First-principles data

compound; symmetry; theory; D(EF) [per eV per atom]
HfPt5Au2; I4/mmm, No. 139; r2SCAN meta-GGA; 0.58
Y3Ni; Pnma, No. 62; r2SCAN meta-GGA; 0.94
Sr4Pd2Cu; Cm; r2SCAN meta-GGA; 0.40
Y4Ir2Au; R-3m, No. 166; r2SCAN meta-GGA; 0.52
NiIr2; P-3m1, No. 164; r2SCAN meta-GGA; 1.06
LiTi3S6; P-3m1, No. 164; r2SCAN+rVV10; 0.36
CaAu2Ga6; P4/mmm, No. 123; r2SCAN meta-GGA; 0.41
Pd5Al3; Pbam, No. 55; r2SCAN meta-GGA; 0.35
Ca5Ge2P; Pbam, No. 55; r2SCAN meta-GGA; 0.14
IrAg2Zn5; I4/mmm, No. 139; r2SCAN meta-GGA; 0.26
TaWS4; Cmm2, No. 35; r2SCAN+rVV10; 0.33
Ba2PdGa2; C2/m, No. 12; r2SCAN meta-GGA; 0.69
CeZnSbO; P4/nmm, No. 129; r2SCAN meta-GGA; 0.030
PdPtSe4; P2/m; r2SCAN+rVV10; 0.31
Mg2Pt5Si; Pbam, No. 55; r2SCAN meta-GGA; 0.14
La2RuIr3; P63/mmc; r2SCAN meta-GGA; 0.53
Cs2Cu2NbTe4; C222, No. 21; r2SCAN+rVV10; 0.23
Ba2Pd2In3; C2/m; r2SCAN meta-GGA; 0.53
Ti2Co2IrPtZn2; P-4m2, No. 115; r2SCAN meta-GGA; 0.31
YAuGe; P63mc, No. 186; r2SCAN meta-GGA; 0.13
Hf4Fe2Bi5; P2/m, No. 10; r2SCAN+rVV10; 0.48
Ta2V3Mn; R-3m, No. 166; r2SCAN meta-GGA; 0.39
Y12Ni6Pd; Im-3, No. 204; r2SCAN meta-GGA; 0.99
Pd12Te; P-1, No. 2; r2SCAN meta-GGA; 1.09
Sc3Te; Cmcm, No. 63; r2SCAN meta-GGA; 0.73
CoSc2IrO8; Cmmm, No. 65; r2SCAN+U; 0.26
Sr2Pd4Ga3; Cmce, No. 64; r2SCAN meta-GGA; 0.40
Ti2MoNi; Fm-3m; r2SCAN meta-GGA; 0.48
Sc3IrGe2; Pnma, No. 62; r2SCAN meta-GGA; 0.37
C14 Laves phase LuRu2; -; r2SCAN meta-GGA; 1.00
Cu3Al; P63/mmc, No. 194; r2SCAN meta-GGA; 0.30
Y4Ru2Pd; R-3m, No. 166; r2SCAN meta-GGA; 0.42